Computed values

* BaGa₂Pd₃ (space group P6/mmm): GGA-PBEsol intrinsic resistivity at 300 K 17 μΩ cm
* strontium disilicide (SrSi₂) (space group P6₃mc): r²SCAN (remark: doubtful) intrinsic resistivity at 300 K 31 μΩ cm